Computed values

Formula; System; Functional; Mean atomic charge of Lu from Bader analysis [e]; Mean atomic charge of Hf from Bader analysis [e]; Mean atomic charge of O from Bader analysis [e]
antipolar orthorhombic Pbca HfO2 with a lutetium cation fraction of 6.25% and a compensating oxygen-vacancy concentration of 1.56% of O sites; film constrained in plane to the (001) net of the polar phase, biaxially strained by 0%, own lowest-energy orientation, alloy modeled by one Hf30Lu2O63 SQS; r2SCAN+rVV10; 2.20; 2.73; -1.37